Simulation summary

formula	symmetry	functional	result
C13H12AgN3O3	P-1	HSE06	theoretical direct gap Eg^dir 3.25 eV; theoretical Eg^SOC 3.18 eV
La3ScSe6	Cmc21	HSE06	theoretical direct gap Eg^dir 2.75 eV; theoretical Eg^SOC 2.70 eV
ScAlTe3	Ama2	HSE06	theoretical direct gap Eg^dir 1.40 eV; theoretical Eg^SOC 1.18 eV; theoretical Eg^dir (with SOC) 1.20 eV
LiV2O2F3	Cc	r2SCAN+U	theoretical direct gap Eg^dir 1.05 eV
Cr2V2OF6	Fd-3m	HSE06	theoretical direct gap Eg^dir 2.16 eV
Cs2Ga6Ge3S14	P-3m1	HSE06	theoretical direct gap Eg^dir 2.96 eV; theoretical Eg^SOC 2.37 eV
C3H4AgN3	Pna2_1	HSE06	theoretical direct gap Eg^dir 5.31 eV; theoretical Eg^SOC 5.20 eV; theoretical Eg^dir (with SOC) 5.20 eV
KCN	Cc	HSE06	theoretical direct gap Eg^dir 6.90 eV; theoretical Eg^SOC 6.80 eV